First-principles data

According to PBEsol, θ-TaN [P-6m2] (+0.75% biaxial strain in the (10-10) plane) has a density of states N(E) averaged over approximately EF ± 0.2 eV of 0.033 states/eV per atom, a strain energy of 2.944 meV/atom and an average in-plane stress (tensile positive) of 5.913 GPa.
According to vdW-DF2, tetragonal Hf4ZrCu [P4/mmm, tetragonal] has a density of states N(E) averaged over approximately EF ± 0.2 eV of 1.165 states/eV per atom.
At the rSCAN level, tetragonal RuO2 (ruthenia) [P4_2/mnm, tetragonal] (-1.5% biaxial strain in the (110) plane) shows a density of states N(E) averaged over approximately EF ± 0.2 eV of 0.525 states/eV per atom.
At the PBEsol level, hexagonal Cu3Sb (copper(I) antimonide) [P6_3/mmc, hexagonal] shows a density of states N(E) averaged over approximately EF ± 0.2 eV of 0.261 states/eV per atom.
At the AM05 level, rhombohedral Mg2Co3Ga [R-3m, rhombohedral] (+2% biaxial strain in the (0001) plane, other dimensions held) shows a density of states N(E) averaged over approximately EF ± 0.2 eV of 0.991 states/eV per atom, a spin polarisation near the Fermi level of -58.46 % and a largest on-site spin moment of 1.342 Bohr magnetons.
At the r2SCAN level, SrCaRh2Zn [Imm2] shows a density of states N(E) averaged over approximately EF ± 0.2 eV of 0.466 states/eV per atom.
According to AM05, rhombohedral Sc2AsTe [R-3m, rhombohedral] has a density of states N(E) averaged over approximately EF ± 0.2 eV of 0.453 states/eV per atom and an average vF of 4.766 10⁵ m/s.
At the PBEsol level, Mo2Ru3Ni [P-6m2] (+6.75% shear strain between [11-20] and [1-100]) shows a density of states N(E) averaged over approximately EF ± 0.2 eV of 1.195 states/eV per atom, a largest on-site spin moment of 0.000 Bohr magnetons, a strain energy of 22.00 meV/atom and a shear stress component of 7.436 GPa.
According to HSE06, LaPdAgGa2 [I-4m2] (remark: doubtful: it relaxed to a cell whose proportions differ from the given one's by over 8%) has a density of states N(E) averaged over approximately EF ± 0.2 eV of 0.493 states/eV per atom.
At the PBEsol level, hexagonal ScCuIn [P6_3/mmc, hexagonal] shows a density of states N(E) averaged over approximately EF ± 0.2 eV of 0.718 states/eV per atom, a shear modulus (VRH average) of 44.62 GPa, a Hill Young's modulus EH of 114.9 GPa, an elastic stiffness constant C11 of 172.8 GPa, an elastic stiffness constant C12 of 82.13 GPa and an elastic stiffness constant C13 of 59.12 GPa.
At the LDA level, monoclinic AgMnO2 [C2/m, monoclinic] (-1% biaxial strain in the (100) plane) (remark: not the ground state) shows a density of states N(E) averaged over approximately EF ± 0.2 eV of 0.235 states/eV per atom, an average vF of 2.010 10⁵ m/s, a spin polarisation near the Fermi level of -4.00 % and a largest on-site spin moment of 3.514 Bohr magnetons.
According to rMS-RPBEl, trigonal Pd2In3 [P-3m1, trigonal] has a density of states N(E) averaged over approximately EF ± 0.2 eV of 0.278 states/eV per atom.
According to SOGGA, tetragonal LaCaSi4 [I-4m2, tetragonal] (on the lattice of SrCaSi4) has a density of states N(E) averaged over approximately EF ± 0.2 eV of 0.413 states/eV per atom.
According to HSE06, monoclinic Cu4ZnAl [C2/m, monoclinic] (-0.75% biaxial strain in the (100) plane) has a density of states N(E) averaged over approximately EF ± 0.2 eV of 0.218 states/eV per atom, a strain energy of 1.038 meV/atom and an average in-plane stress (tensile positive) of -1.719 GPa.
At the PBEsol+SOC level, tetragonal Mn2Pt3 [I4/mmm, tetragonal] (remark: not the ground state) shows a density of states N(E) averaged over approximately EF ± 0.2 eV of 0.844 states/eV per atom, a largest on-site spin moment of 3.556 Bohr magnetons and a max. abs. orbital moment on a single atom of 0.045 Bohr magnetons.
At the r2SCAN+rVV10 level, rhombohedral Ta6CSb [R-3, rhombohedral] shows a density of states N(E) averaged over approximately EF ± 0.2 eV of 0.657 states/eV per atom.
According to r2SCAN, orthorhombic HfPd5 [Cmmm, orthorhombic] has a density of states N(E) averaged over approximately EF ± 0.2 eV of 0.345 states/eV per atom.
According to HISS, tetragonal La2TiNbGe2 [P-4m2, tetragonal] (+2% biaxial strain in the (001) plane) has a density of states N(E) averaged over approximately EF ± 0.2 eV of 0.513 states/eV per atom, a strain energy of 10.51 meV/atom and an average in-plane stress (tensile positive) of 3.249 GPa.
According to r2SCAN, orthorhombic InGa3NAs3 [Amm2, orthorhombic] has a density of states N(E) averaged over approximately EF ± 0.2 eV of 0.177 states/eV per atom.
At the PBEsol level, trigonal YTiAu2Ge2 [P3m1, trigonal] (on the lattice of YScAu2Ge2) shows a density of states N(E) averaged over approximately EF ± 0.2 eV of 0.574 states/eV per atom, a spin polarisation near the Fermi level of 51.39 % and a largest on-site spin moment of 0.819 Bohr magnetons.
According to PBEsol, orthorhombic Ti3MoC3N [Amm2, orthorhombic] has a density of states N(E) averaged over approximately EF ± 0.2 eV of 0.370 states/eV per atom, a shear modulus (VRH average) of 206.1 GPa, a Hill Young's modulus EH of 502.2 GPa, a ν (Hill average) of 0.218, an aggregate compressional wave velocity VP of 9.648 km s⁻¹ and a polycrystalline transverse sound velocity of 5.792 km s⁻¹.
According to PBEsol, CoAg2SnTe4 [I-42m] (remark: not the ground state) has a density of states N(E) averaged over approximately EF ± 0.2 eV of 0.661 states/eV per atom, a spin polarisation near the Fermi level of -25.36 % and a largest on-site spin moment of 1.350 Bohr magnetons.
At the AM05 level, Cs2NaZnF6 [Fm-3m] (remark: doubtful: the average over energy may be far from the value at the Fermi level itself, and can even change the other way) shows a density of states N(E) averaged over approximately EF ± 0.2 eV of 0.961 states/eV per atom.
According to PBEsol, SrCaIr4Ge4 [Cmmm] (+0.5% biaxial strain in the (001) plane) has a density of states N(E) averaged over approximately EF ± 0.2 eV of 0.274 states/eV per atom, a strain energy of 0.705 meV/atom and an average in-plane stress (tensile positive) of 1.270 GPa.
According to LDA, tetragonal RuCuGa2 [P4/mmm, tetragonal] (on the lattice of RuIrGa2) has a density of states N(E) averaged over approximately EF ± 0.2 eV of 0.498 states/eV per atom.
At the HSE06 level, trigonal GeSi4C4Sn [P3m1, trigonal] shows a density of states N(E) averaged over approximately EF ± 0.2 eV of 0.087 states/eV per atom.
At the LDA level, trigonal Ge2Si3C3 [P3m1, trigonal] (+1.5% shear strain between [11-20] and [1-100]) shows a density of states N(E) averaged over approximately EF ± 0.2 eV of 0.238 states/eV per atom, a strain energy of 1.200 meV/atom and a shear stress component of 1.931 GPa.
At the PBEsol level, tetragonal ScAu4 [I4/m, tetragonal] (+2.4% uniaxial strain along [110], other dimensions held) shows a density of states N(E) averaged over approximately EF ± 0.2 eV of 0.281 states/eV per atom, a strain energy of 6.250 meV/atom and a σ (uniaxial, tension positive) of 4.675 GPa.
At the r2SCAN level, Hf2V3Pt [R-3m] (+1.5% uniaxial strain along [0001], other dimensions held) shows a density of states N(E) averaged over approximately EF ± 0.2 eV of 0.767 states/eV per atom, a strain energy of 3.543 meV/atom and a σ (uniaxial, tension positive) of 4.727 GPa.
According to PBEsol, BaNiCu2 [R3m] has a density of states N(E) averaged over approximately EF ± 0.2 eV of 0.559 states/eV per atom, an average vF of 4.751 10⁵ m/s, a shear modulus (VRH average) of 24.88 GPa, a Hill Young's modulus EH of 66.19 GPa, an elastic stiffness constant C11 of 150.3 GPa and an elastic stiffness constant C12 of 56.44 GPa.
At the HSE06 level, PdNiAs [P-62m] shows a density of states N(E) averaged over approximately EF ± 0.2 eV of 0.346 states/eV per atom.
According to HSE06, cubic Co7In [Fm-3m, cubic] (remark: doubtful: the cell isn't fully relaxed) has a density of states N(E) averaged over approximately EF ± 0.2 eV of 0.572 states/eV per atom, a spin polarisation near the Fermi level of -60.77 %, an elastic stiffness constant C11 of 81.41 GPa, an elastic stiffness constant C12 of 93.81 GPa, an elastic stiffness constant C44 of -13.41 GPa and a largest on-site spin moment of 1.994 Bohr magnetons.